AlN with 16.7% cation-site Lu doping in the layered-hexagonal (h-BN-type) phase, layers held planar, clamped to the wurtzite phase's (0001) plane at +1% biaxial strain, one quasi-random Al40Lu8N48 cell by r²SCAN+rVV10 (remark: not checked against measurements) => energy above the wurtzite film 312.9 meV per formula unit
layered hexagonal (held flat) GaN with Sc on 25% of the cation sites, clamped to the wurtzite phase's (0001) plane at -1% biaxial strain, one quasi-random Ga36Sc12N48 cell by PBEsol (remark: not checked against measurements) => energy above the wurtzite film 420.7 meV per formula unit
AlN:Ca,Si (8.33 and 8.33 cat%, respectively), layered hexagonal structure with the layers fixed flat, clamped to the wurtzite phase's (0001) plane at +2% biaxial strain, one quasi-random Al40Ca4Si4N48 cell by r2SCAN (remark: not checked against measurements) => energy above the wurtzite film 328.6 meV per formula unit
GaN with 8.33% cation-site Gd doping in the layered-hexagonal (h-BN-type) phase, layers held planar, clamped to the wurtzite phase's (0001) plane at -3% biaxial strain, one quasi-random Ga44Gd4N48 cell by r2SCAN (remark: not checked against measurements) => energy above the wurtzite film 567.1 meV per formula unit
GaN with 16.7% cation-site Sc doping in the layered-hexagonal (h-BN-type) phase, layers held planar, clamped to the wurtzite phase's (0001) plane at 0% biaxial strain, one quasi-random Ga40Sc8N48 cell by r²SCAN+rVV10 (remark: not checked against measurements) => energy above the wurtzite film 449.0 meV per formula unit
AlN with 16.7% cation-site In doping in the layered-hexagonal (h-BN-type) phase, layers held planar, clamped to the wurtzite phase's (0001) plane at +1% biaxial strain, one quasi-random Al40In8N48 cell by r2SCAN (remark: not checked against measurements) => energy above the wurtzite film 439.4 meV per formula unit
layered hexagonal (held flat) AlN with Mg on 25% of the cation sites and Ta on 12.5% of the cation sites, clamped to the wurtzite phase's (0001) plane at -1% biaxial strain, one quasi-random Al30Mg12Ta6N48 cell by r2SCAN (remark: not checked against measurements) => energy above the wurtzite film 304.4 meV per formula unit
Al0.67Sc0.33N with 8.33% cation-site B doping in the layered-hexagonal (h-BN-type) phase, layers held planar, clamped to the wurtzite phase's (0001) plane at -2% biaxial strain, one quasi-random Al28Sc16B4N48 cell by LDA (remark: not checked against measurements) => energy above the wurtzite film 232.1 meV per formula unit
AlN with 41.7% cation-site Sc doping in the layered-hexagonal (h-BN-type) phase, layers held planar, clamped to the wurtzite phase's (0001) plane at +3% biaxial strain, one quasi-random Al28Sc20N48 cell by r2SCAN (remark: not checked against measurements) => energy above the wurtzite film 41.9 meV per formula unit
layered hexagonal (held flat) Al0.75Sc0.25N with Y on 16.7% of the cation sites, clamped to the wurtzite phase's (0001) plane at +3% biaxial strain, one quasi-random Al28Sc12Y8N48 cell by HSE06 on r²SCAN+rVV10 geometries (remark: not checked against measurements) => energy above the wurtzite film 98.0 meV per formula unit
AlN with 33.3% cation-site In doping in the layered-hexagonal (h-BN-type) phase, layers held planar, clamped to the wurtzite phase's (0001) plane at -3% biaxial strain, one quasi-random Al32In16N48 cell by r²SCAN+rVV10 (remark: not checked against measurements) => energy above the wurtzite film 689.5 meV per formula unit
Al0.75Sc0.25N with 16.7% cation-site Ga doping in the layered-hexagonal (h-BN-type) phase, layers held planar, clamped to the wurtzite phase's (0001) plane at -3% biaxial strain, one quasi-random Al28Sc12Ga8N48 cell by r²SCAN+rVV10 (remark: not checked against measurements) => energy above the wurtzite film 572.1 meV per formula unit
GaN with 16.7% cation-site Y doping in the layered-hexagonal (h-BN-type) phase, layers held planar, clamped to the wurtzite phase's (0001) plane at +3% biaxial strain, one quasi-random Ga40Y8N48 cell by LDA (remark: not checked against measurements) => energy above the wurtzite film 310.3 meV per formula unit
AlN with 16.7% cation-site La doping in the layered-hexagonal (h-BN-type) phase, layers held planar, clamped to the wurtzite phase's (0001) plane at -1% biaxial strain, one quasi-random Al40La8N48 cell by HSE06 on r²SCAN+rVV10 geometries (remark: not checked against measurements) => energy above the wurtzite film 461.4 meV per formula unit
Al0.67Sc0.33N with 8.33% cation-site La doping in the layered-hexagonal (h-BN-type) phase, layers held planar, clamped to the wurtzite phase's (0001) plane at -1% biaxial strain, one quasi-random Al28Sc16La4N48 cell by r²SCAN+rVV10 (remark: not checked against measurements) => energy above the wurtzite film 367.6 meV per formula unit
AlN with 16.7% cation-site Y doping in the layered-hexagonal (h-BN-type) phase, layers held planar, clamped to the wurtzite phase's (0001) plane at -1% biaxial strain, one quasi-random Al40Y8N48 cell by LDA (remark: not checked against measurements) => energy above the wurtzite film 435.0 meV per formula unit
AlN with 16.7% cation-site Gd doping in the layered-hexagonal (h-BN-type) phase, layers held planar, clamped to the wurtzite phase's (0001) plane at -1% biaxial strain, one quasi-random Al40Gd8N48 cell by r2SCAN (remark: not checked against measurements) => energy above the wurtzite film 490.6 meV per formula unit
Al0.75Sc0.25N with 8.33% cation-site B doping in the layered-hexagonal (h-BN-type) phase, layers held planar, clamped to the wurtzite phase's (0001) plane at +1% biaxial strain, one quasi-random Al32Sc12B4N48 cell by LDA (remark: not checked against measurements) => energy above the wurtzite film 133.2 meV per formula unit
layered hexagonal (held flat) ZnO with Mg on 66.7% of the cation sites, clamped to the wurtzite phase's (0001) plane at 0% biaxial strain, one quasi-random Mg32Zn16O48 cell by r²SCAN+rVV10 (remark: not checked against measurements) => energy above the wurtzite film 134.8 meV per formula unit
GaN with 8.33% cation-site Lu doping in the layered-hexagonal (h-BN-type) phase, layers held planar, clamped to the wurtzite phase's (0001) plane at +3% biaxial strain, one quasi-random Ga44Lu4N48 cell by LDA (remark: not checked against measurements) => energy above the wurtzite film 368.6 meV per formula unit
layered hexagonal (held flat) GaN with B on 4.17% of the cation sites, clamped to the wurtzite phase's (0001) plane at -2% biaxial strain, one quasi-random Ga46B2N48 cell by HSE06 on r²SCAN+rVV10 geometries (remark: not checked against measurements) => energy above the wurtzite film 611.5 meV per formula unit
layered hexagonal (held flat) AlN with B on 8.33% of the cation sites, clamped to the wurtzite phase's (0001) plane at 0% biaxial strain, one quasi-random Al44B4N48 cell by r²SCAN+rVV10 (remark: not checked against measurements) => energy above the wurtzite film 399.9 meV per formula unit
layered hexagonal (held flat) Al0.75Sc0.25N with Ga on 8.33% of the cation sites, clamped to the wurtzite phase's (0001) plane at -1% biaxial strain, one quasi-random Al32Sc12Ga4N48 cell by LDA (remark: not checked against measurements) => energy above the wurtzite film 342.1 meV per formula unit
AlN:Zn,Si (8.33 and 8.33 cat%, respectively), layered hexagonal structure with the layers fixed flat, clamped to the wurtzite phase's (0001) plane at +3% biaxial strain, one quasi-random Al40Zn4Si4N48 cell by r2SCAN (remark: not checked against measurements) => energy above the wurtzite film 257.2 meV per formula unit